| Formula | Case | Method | Remark | Work of cleaving inside the Rh, leaving its interfacial layer attached [J/m²] |
|---|---|---|---|---|
| coincidence interface of Rh(111) with TiN(001) | near-coincidence 16:11 cell, rotated through 4.3°, TiN layer under 2.4% and -0.8% in-plane strain | PBEsol | not checked against measurements; an idealized interface | 4.31 |